Computed values

r2SCAN predicts that Cs2HgB9Se9 (P-1) has a DOS-weighted average of E − E$_{VBM}$ over occupied Se 4p states of -2.29 eV.

HSE06 gives Na$_{2}$PuSnTe$_{4}$ (P2/m) a theoretical E$_{gap}$ of 0.00 eV.

r2SCAN gives V$_{2}$RuPt$_{8}$ (C2/m) a ΔE$_{f}$ of -0.34 eV atom⁻¹.

r2SCAN gives Ti$_{5}$Cu (P-62m) a saturation magnetic polarisation J$_{s}$ of 0.15 T and a spin polarization of the density of states at the Fermi level of -63 %.

r2SCAN predicts that C10H23NOZn (P-1) has a r²SCAN bandgap excluding SOC of 4.39 eV.

r2SCAN predicts that SrAg$_{8}$Al$_{4}$ (I4/mmm) has a strontium 4d density of states at the Fermi energy per eV per strontium atom of 0.57, a silver 4d density of states at the Fermi energy per eV per silver atom of 0.046 and an aluminum 3p density of states at the Fermi energy per eV per aluminum atom of 0.35.

r2SCAN gives RaPb$_{3}$F$_{8}$ (I4/mmm) a theoretical direct gap E$_{g}$^dir of 4.99 eV and a theoretical band gap in the presence of spin-orbit coupling of 4.45 eV.

r²SCAN+rVV10 gives CaAgScTe3 (calcium silver scandium telluride) (C2/m, No. 12) a theoretical minimum direct band gap with spin-orbit coupling of 0.44 eV.

r²SCAN+rVV10 predicts that Ba$_{2}$CuTe$_{2}$F$_{2}$ (P-4m2) has a 5p orbital population per Ba atom (occupied states) of 6.0, a band center ε_5p − E$_{F}$ of occupied Ba states of -12.62 eV, a 3d orbital population per Cu atom (occupied states) of 9.7, a band center ε_3d − E$_{F}$ of occupied Cu states of -2.66 eV, a 5s orbital population per Te atom (occupied states) of 1.8 and a band center ε_5s − E$_{F}$ of occupied Te states of -10.49 eV.

r2SCAN gives CaBi$_{2}$GaO$_{6}$ (R3) an absolute value of the spin moment μ$_{S}$ at the O site (SOC included) of 0.13 μ_B and a total spin moment (SOC included) of 1.00 μB per formula unit.

r²SCAN+rVV10 shifted to the HSE06 gap predicts that RbGdS$_{2}$ (R-3m) has an absorption threshold for vertical transitions at α = 1 μm⁻¹ of 3.62 eV, a theoretical offset of the absorption onset above the band gap of 0.40 eV, an absorption threshold for vertical transitions at α = 10 μm⁻¹ of 3.83 eV, a 589 nm absorption coefficient due to k-conserving transitions of 0.00 per μm and a maximum theoretical PV efficiency for a 0.5-micrometer-thick absorber (direct absorption only) of 1.1 %.

r²SCAN+U predicts that CoThF$_{6}$ (R-3) has a hole effective mass in the ab plane of 47 m₀ and a m$_{h}$* along c of 22 m₀.